Simulation summary

At the r²SCAN+rVV10 level, monolayer TiOI2 in the NbOI2 structure (uniform polarization reversal at fixed lattice) (remark: not checked against measurements) shows a switching barrier of 96.55 meV per 8-atom cell.